compound & symmetry & system & method & remark & result \\
\hline
ZnMoO$_4$ & P2$_1$/c & -0.5% biaxial strain in the (001) plane & DFT-PBEsol & doubtful: the cell may not be fully relaxed & mean clamped-ion dielectric constant 2.424 \\
LaRuSn & P4/nmm & - & DFT-PBEsol & without LO-TO splitting & ω$_{max}$(Γ) 207 cm⁻¹ \\